DFT results

| Crystal | Symmetry | System | Functional | Remark | Result |
|---|---|---|---|---|---|
| Fe<sub>8</sub>In<sub>2</sub>Si | C2/m, No. 12 | (20-1) surface plane | r2SCAN meta-GGA | - | specific surface energy 1.56 J/m^2 |
| Zn<sub>2</sub>Sn<sub>2</sub>Sb<sub>3</sub>P | C2, No. 5 | (110) surface plane | r2SCAN meta-GGA | may be polar | specific surface energy 0.59 J/m^2 |
| Li<sub>3</sub>Mn<sub>2</sub>Cl<sub>8</sub> | C2/m, No. 12 | - | Boltzmann equation in r2SCAN+U+rVV10 | - | average frequency-normalised phonon broadening at 300 K from r2SCAN+U Boltzmann transport calculations 17.1 % |
| Rb<sub>2</sub>HgSnSe<sub>4</sub> | I-42m, No. 121 | (110) surface plane | r2SCAN meta-GGA | may be polar | specific surface energy 0.69 J/m^2 |
| GdGaO<sub>3</sub> | Pnma, No. 62 | - | harmonic phonons in HSE06 (as a correction to r2SCAN's, with PBEsol's Born charges) | - | HSE06 mean phonon frequency ⟨ω⟩ 331 cm⁻¹; HSE06 zero-point energy 61.5 meV/atom; HSE06-calculated lowest vibrational frequency among modes that double the unit cell (negative for an unstable mode) 71 cm⁻¹; highest phonon wavenumber from the HSE06 hybrid functional 685 cm⁻¹; rms vibrational amplitude of gallium along a single axis at 0 K with the HSE06 hybrid functional 0.0347 Å; Ga mean force constant ⟨F⟩ from HSE06 270.4 N/m |
| Ba<sub>2</sub>MnO<sub>3</sub> | C2/c, No. 15 | - | Boltzmann equation in r2SCAN+U | without scattering by spins | lattice thermal conductivity anisotropy κ<sub>max</sub>/κ<sub>min</sub> at 300 K (r2SCAN+U, BTE) 1.27; lattice thermal conductivity along the least conductive direction at 300 K (BTE, r2SCAN+U) 1.70 W/(m K); r2SCAN+U direction-averaged lattice thermal conductivity κ<sub>L</sub> at 300 K 1.93 W/(m K) |
| CaAl2Si2-type BaMg<sub>2</sub>As<sub>2</sub> | P-3m1, No. 164 | - | r2SCAN meta-GGA | - | density ρ 4.13 g/cm³; energy above the convex hull of competing phases -123 meV/atom; cohesion energy 3.39 eV/atom |
| Rb<sub>2</sub>K<sub>12</sub>Se<sub>7</sub> | R-3, No. 148 | - | r2SCAN meta-GGA | - | net spin moment 0.00 Bohr magnetons per atom |
| AgZnGaS3 | P21 | - | DD-r2SCANH with spin-orbit coupling | - | calculated bandgap 3.06 eV |
| Hg<sub>5</sub>O<sub>4</sub>Br<sub>2</sub> | Ibam, No. 72 | - | r2SCAN meta-GGA | - | density ρ 9.26 g/cm³; energy above the convex hull of competing phases -4 meV/atom; cohesion energy 1.94 eV/atom |
| Zr<sub>4</sub>Co<sub>7</sub>Ge<sub>6</sub> | Im-3m, No. 229 | - | r2SCAN meta-GGA | - | largest atom-resolved magnetic moment 1.16 Bohr magnetons; μ<sub>0M</sub> 0.05 T; abs((N_↑ − N_↓)/(N_↑ + N_↓)) at E<sub>F</sub> 94 %; E(lowest non-FM order) − E(FM) -18 meV per magnetic atom |
| Nb<sub>2</sub>Te<sub>2</sub>Se | P2<sub>1</sub>/m, No. 11 | - | PBEsol with the coupling to phonons, with spin-orbit coupling | - | electronic heat capacity coefficient γ<sub>el</sub> (SOC included) 9.43 mJ/(mol K²) |